First-principles data

adlayer of MoCp on Mo(321), A = 1.67 nm² by rev-vdW-DF2 (remark: at best metastable in rev-vdW-DF2) -> WF at 3.0 per nm² 3.66 eV, adsorbate Bader charge, averaged over the adlayer, at 3.0 adsorbates/nm² -0.20 e
an adlayer of chd on Ru(10-15), 1.69 nm² cell, chd: 1,3-cyclohexadiene by rev-vdW-DF2 (remark: a forced packing, past saturation) -> WF at 3.5 per nm² 3.50 eV, adsorbate Bader charge, averaged over the adlayer, at 3.5 adsorbates/nm² -0.44 e